compound  space group  system  theory  remark  result
Mn3Al5  P4/mmm  -  PET-OMat-S (machine-learned potential)  -  cell volume per atom 13.2 Å³ per atom
O8 Sr1 Ti1 V2  C2/m  -  DFT-PBEsol  -  calculated E_gap 2.32 eV
Cu1 Nb1 Sb3 Ta1  I2_12_12_1  -  DFT-PBEsol  -  cell volume per atom 19.3 Å³ per atom
Al1 Ca1 F6 In1  P312  -  DFT-PBEsol  -  cell volume per atom 16.7 Å³ per atom
Bi1 In1 Ni3 Pd1  P-6m2  -  DFT-r2SCAN  -  theoretical density 10.84 g/cm3; mean NN distance 2.546 Å; a-axis length 4.465 Å; lattice parameter c 5.378 Å; mean Pd-site bond distance (CN = 11) 2.805 Å
Al2 Fe2 Ir2 Mn1 Ti1  P-4m2  P-4m2 ordering, 67% unlike pairs  DFT-r2SCAN  -  max. atomic spin moment m_s 3.380 μB
Fe1 Li4 N2  Immm  -  DFT (LDA)  doubtful: this method may have relaxed the cell to another structure than the given one  DOS within ~0.2 eV of E_F 0.358 states/eV per atom; max. atomic spin moment m_s 0.000 μB
Cu1 O4 Sn1 Zn2  P2/m  -  MACE-MPA-0 (machine-learned potential)  -  G_Hill 44.86 GPa; isotropic Young's modulus in the Voigt–Reuss–Hill (VRH) scheme 119.4 GPa; Hill-averaged Poisson ratio 0.331; polycrystalline longitudinal elastic wave velocity v_l 5.492 km s⁻¹; polycrystalline transverse sound velocity 2.759 km s⁻¹; Debye characteristic temperature from elastic data 389.0 K
Ag2 O4 Sc1  I4_1/a  with the lattice vectors of ScCu2O4  v2-sregTM  doubtful: a missing or small moment may come from starting with too little spin, or none  DOS within ~0.4 eV of E_F 0.455 states/eV per atom
Br6 Li2 Ru1  R-3  -  optPBE-vdW  -  net magnetization 0.22 μB/atom
Cu2 Ge1 S3  Imm2  pressurized to 2.5 GPa  r2SCAN-L  -  DOS within ~0.2 eV of E_F 0.064 states/eV per atom
Ga1 Ge2 Ru3  P6/mmm  P6/mmm ordering, 60% unlike pairs  DFT (LDA)  -  DOS within ~0.4 eV of E_F 1.052 states/eV per atom